Computed values

## Cu2SiSe3 (space group Cmc21), (100) surface, ending in CuSe over SiSe, from the bulk band edges
r2SCAN results
electron affinity: 3.88 eV

## (210)-oriented cubic ordered Mg0.25Zn0.75S surface (space group P-43m), terminated by half a plane of Zn, with half a plane of S, Zn (out of MgZn) and 2 S beneath, from the bulk band edges
HSE06 results
electron affinity: 3.02 eV

## (10-1)-oriented monoclinic Ca3Si2O7 surface (space group P21/c), O-terminated, with O, Ca and SiO beneath, from the bulk band edges
HSE06 results
electron affinity: 1.39 eV

## CaGe2VO7 (space group C2), (001) surface, ending in O over Ge, from the bulk band edges
r²SCAN+U results
electron affinity: 4.12 eV

## tetragonal K3O(NO2) (space group I4cm), (310) face, O-terminated, with half a plane of N, O, K, K and K2O2 beneath, from the bulk band edges
r2SCAN results
electron affinity: 2.17 eV

## YCrS3 (space group Pnma), (121) surface, ending in S (out of 3 S) over 2 S (out of 3 S) and S, from the bulk band edges
HSE06 results
electron affinity: 5.18 eV

## (001)-oriented monoclinic Ba2Cd(BO3)2 surface (space group C2/m), Ba-terminated, with 2 O beneath, from the bulk band edges
r2SCAN results
electron affinity: 0.28 eV

## (0001)-oriented trigonal Bi4GeS7 surface (space group P-3m1), S-terminated, with Bi, S and Bi beneath, from the bulk band edges
HSE06 results
electron affinity: 5.15 eV

## Rb3BAs2 (space group C2/c), (110) surface, ending in RbAs over Rb, from the bulk band edges
HSE06 results
electron affinity: 1.08 eV

## Mg2Cd2TeSe3 (space group C2), (001) surface, ending in half a plane of Te over Cd, from the bulk band edges
r²SCAN+rVV10 results
electron affinity: 4.73 eV

## (10-2)-oriented monoclinic Tm2OS2 surface (space group P21/c), S-terminated, with Tm beneath, from the bulk band edges
HSE06 results
remark: 4f levels left out
electron affinity: 2.56 eV

## (001)-oriented triclinic BaFe2(PO4)2 surface (space group P1), Fe-terminated, with 3 O beneath, from the bulk band edges
r²SCAN+U results
electron affinity: 2.38 eV

## (101)-oriented tetragonal Cs2V5O13 surface (space group I4mm), terminated by half a plane of O, with 2 O and V beneath, from the bulk band edges
r²SCAN+U results
electron affinity: 5.36 eV

## GdH3 (space group P-3c1), (0001) surface, ending in 3 H over H, from the bulk band edges
HSE06 results
electron affinity: 4.29 eV

## (110)-oriented orthorhombic Hg2CdSeS2 surface (space group Cmc21), Hg2S2-terminated, with HgCdSeS beneath, from the bulk band edges
r²SCAN+rVV10 results
electron affinity: 4.99 eV

## (110)-oriented rock-salt ScN surface, ScN-terminated, with ScN beneath, from the bulk band edges
HSE06 results
electron affinity: 2.97 eV

## (001)-oriented orthorhombic La3FeO7 surface (space group Cmcm), terminated by half a plane of LaFe, with 2 O beneath, from the bulk band edges
r2SCAN results
electron affinity: 5.52 eV

## Cu2Ga2SeS3 (space group C2), (11-1) surface, ending in Cu over GaS2, from the bulk band edges
r2SCAN results
electron affinity: 4.19 eV

## (31-42)-oriented rhombohedral Sr7Hf(BO3)6 surface (space group R-3), terminated by 2 O, with O and BO beneath, from the bulk band edges
HSE06 results
electron affinity: 0.51 eV

## (110)-oriented cubic ordered ZnSe0.75S0.25 surface (space group P-43m), Zn2SeS-terminated, with Zn2Se2 beneath, from the bulk band edges
r2SCAN results
electron affinity: 3.97 eV

## (12-1)-oriented monoclinic Ca2MnTaO6 surface (space group P21/m), terminated by half a plane of O, with half a plane of O and 2 O beneath, from the bulk band edges
r²SCAN+U results
electron affinity: 4.98 eV

## CoAuF6 (space group P-1), (-212) surface, ending in half a plane of F over half a plane of F and F, from the bulk band edges
r²SCAN+U+rVV10 results
electron affinity: 7.69 eV

## CaZn7O8 (space group P3m1), (10-10) surface, ending in Zn2O over O, from the bulk band edges
r2SCAN results
electron affinity: 4.99 eV

## 57R-SiC (space group R3m), (01-12) surface, ending in SiC (out of Si3C3) over SiC (out of Si4C4), half a plane of Si4C4, Si4C4, Si3C3 (out of Si4C4) and Si3C3, from the bulk band edges
r2SCAN results
electron affinity: 3.93 eV
measured: SiC (4H, P63mc): electron affinity = 3.7 eV